{"formula": "monoclinic ZrO2", "case": "(0 0 1) surface, 5.2 Å thick layer", "xc": "SevenNet-l3i5+D3(BJ) (machine-learned potential)", "surface formation energy [J/m2]": 1.37, "measured": "ZrO2 (monoclinic, P21/c): mean surface energy 3.4 J/m² (surface enthalpy, anhydrous surface, averaged over facets, calorimetry on nanoparticles)"}
{"formula": "C15 LuAl2", "case": "neutral Va_Lu, 24-atom host supercell, Al-rich regime", "xc": "DFT-PBEsol", "remark": "doubtful", "E_form [eV]": 0.84}
{"formula": "Zr3NbC4", "sg": "R-3m", "case": "neutral Nb-on-Zr antisite (site 2 of 2), 32-atom cell, from the pure elements", "xc": "MACE-MPA-0 (machine-learned potential)", "E_form [eV]": 0.56}
{"formula": "Bi2BrI5", "sg": "Cm", "xc": "HSEsol", "calculated min. direct gap [eV]": 2.815}